Calculated properties

Calculations on a film of P63/mmc dihafnium sulfide (0001) on C2/c tantalum pentoxide (111) with r²SCAN+rVV10 (remark: this method failed a lab check: work of separation) yield a work of separation (WoS) of 2.84 J/m^2.

With r2SCAN, we obtain for benitoite-type BaSnSi3O9 a calculated direct gap E_g^dir of 4.85 eV.

Calculations on a film of I4/mmm Mn2Au(001) on Pm-3m Ca3PN(100) with r²SCAN+rVV10 yield a closest atomic contact across the interface of 1.82 Å and an interface dipole Δ of 1.72 eV.

With r²SCAN+rVV10, we obtain for a cadmium(0001)/sodium tantalate (010) stack an interfacial spacing d of 2.45 Å.

Calculations on a film of Fm-3m thorium monophosphide (100) on P6/mmm YCu5(0001) with r²SCAN+rVV10 yield a work of separation (WoS) of 2.25 J/m^2, a closest atomic contact across the interface of 2.25 Å and a Φ(ThP) − Φ(YCu5) of -1.75 eV.

With r²SCAN+rVV10, we obtain for Pnma SrH2(100) on F-43m GaP(110) a work of separation (WoS) of 1.23 J/m^2, a closest atomic contact across the interface of 1.62 Å and an interface dipole Δ of -1.65 eV.

With r²SCAN+rVV10 with HSE06 band edges, we obtain for Pnnm PtO2(100) on P63/mmc MoTe2(0001), fit 2 a band offset VBM(PtO2) − VBM(MoTe2) of -0.806 eV and a band offset CBM(PtO2) − CBM(MoTe2) of 0.0984 eV.

With r²SCAN+rVV10, we obtain for P4/nmm PbClF(001) on Pn-3m Cu2O(110) a closest atomic contact across the interface of 2.18 Å.

Calculations on I4/mmm RbAgO(110) deposited on Fm-3m calcium fluoride (110) with r²SCAN+rVV10 with HSE06 band edges yield a band offset VBM(RbAgO) − VBM(CaF2) of 3.66 eV and a band offset CBM(RbAgO) − CBM(CaF2) of -2.95 eV.

With r²SCAN+rVV10, we obtain for triclinic ZnH8C6O4 (P-1) a shear modulus G of 11 GPa and a modulus of elasticity in tension of 27 GPa.

With r²SCAN+rVV10, we obtain for a film of Pnma tin monosulfide (100) on Pnnm indium monosulfide (010), fit 2 a work of separation (WoS) of 0.264 J/m^2, a closest atomic contact across the interface of 3.32 Å and an interface dipole Δ of -0.529 eV.

Calculations on stannite-type Cu2HgSiTe4(101) surface with r²SCAN+rVV10 yield an E_surf of 0.49 J/m^2.